DFT results

With DFT (r2SCAN), we obtain for the (114) face of tetragonal Ti3Co2Cu2Sb4 in P-4m2, No. 115 (no spin) a surface energy γ of 1.46 J/m^2.